According to DFT (LDA), TiScMgS$_{4}$ (Imma) (remark: doubtful: it includes the strain energy of another functional's geometry) has an enthalpy of formation of -1.70 eV/atom.
At the CAM-B3LYP level, a potassium dopant on a bismuth site in Bi$_{2}$Si$_{3}$O$_{9}$ (P6$_{3}$/m) (1 out of 4) (remark: doubtful) shows a calculated largest energy gap near the Fermi level of 5.163 eV.
At the DFT-HSE06 level, a (10-10)-oriented film of HfNbCSn (about 8 Å thick, with lead in place of the outermost tin) shows a vacuum work function of 3.70 eV.
At the SevenNet-0+D3(BJ) (machine-learned potential) level, a neutral Na vacancy (13-fold site) in Na5GaGe2 (P21/m) (32-atom cell, from the pure elements) shows a formation energy E$_{f}$ of 1.05 eV.
According to PBEsol+D3(BJ), a 2D slab of GaInS$_{3}$ (Cmc2$_{1}$) (2-layer) has an electron affinity of 4.61 eV.
At the DFT (LDA) level, a 2D slab of Ti$_{2}$HfSe$_{6}$ (P-31m) (1-layer) shows an average DOS within approximately ±0.2 eV of the Fermi level of 0.317 states/eV per atom.
According to DFT-r2SCAN, an indium dopant on a lead site (site 1 of 2) in Pb$_{3}$S$_{2}$Te (C2/c) (1 out of 18) (remark: doubtful) has a b lattice parameter of 13.28 Å.
At the DFT-PBEsol level, Al$_{5}$Cu(110) (Pmmm) (thickness t = 6.7 Å) shows a vacuum work function of 4.08 eV.